First-principles data

- CaTi3O7 (Pnma): r2SCAN+DMFT at 600 K, paramagnetic largest single-axis instantaneous local moment from dynamical mean-field theory 1.18 μ_B, maximum persistent local magnetic moment along one axis in the paramagnetic state (DMFT) 0.00 μ_B